Calculated properties

monoclinic Ca4HfZr3S12 (space group Pm)
functional: PBEsol
calculated lowest direct bandgap: 0.422 eV

Al6AsN5 (space group P31m)
functional: SevenNet-l3i5 (machine-learned potential)
second-order elastic constant C44: 72.86 GPa
Poisson's ratio (Voigt–Reuss–Hill average): 0.290
longitudinal sound velocity v_l (polycrystalline): 8.772 km/s
isotropic aggregate V_S: 4.766 km/s
Debye temperature Θ_D from the average sound velocity: 688.2 K

tetragonal MnNiGa2 (space group P4/mmm)
functional: MS2
magnetization M: 0.57 μB/atom

tetragonal Cu2AuGaSe4 (space group I-42m)
functional: PBEsol
atomic volume: 22.0 A^3/atom

RbICl2 (space group P63/mmc)
functional: r2SCAN
hole effective mass (harmonic mean over directions): 2.233 m_0

monoclinic La2RhPdB2N2 (space group C2)
functional: HSE06
remark: doubtful: it includes the strain energy of another functional's geometry
E_form: -1.17 eV per atom

tetragonal ordered Ir3Sn0.5Ge0.5 (space group P4/nbm)
functional: r2SCAN
ρ: 18.54 g/cm^3
⟨d_NN⟩: 2.544 Å
cell length a: 5.351 Å
cell length c: 8.410 Å

orthorhombic CO2 (space group Pbcn)
functional: rev-vdW-DF2
electron effective mass m*: 0.73 m_0

triclinic C7H7BrN2S (space group P-1), at 1 GPa
functional: HSE06+D3
calculated lowest direct bandgap: 4.392 eV

Hf2CN4 (space group P-3m1), +3% biaxial strain in the (0001) plane, other dimensions held
functional: r2SCAN0
calculated band gap E_g: 4.33 eV

Sn (space group Cmcm), +3% biaxial strain in the (001) plane
functional: SCAN+rVV10
near-Fermi-level density of states (DOS, window half-width ≈ 0.4 eV): 0.170 states/eV per atom

tetragonal ordered Mg0.5Cd0.5Co (space group P4/mmm)
functional: MACE-MPA-0 (machine-learned potential)
remark: not the ground state
atomic volume: 14.9 A^3/atom